Simulation summary

Formula	Case	Functional	Remark	Total-energy difference (strained minus stress-free cell) [meV per formula unit]	½(σ_11 + σ_22) in the film plane (positive when tensile) [GPa]
anatase TiO2:Sn (1 Sn_Ti per 8 f.u.)	(101) film, -2% epitaxial strain, Cm phase	LDA	not checked against measurements	24.0	-5.5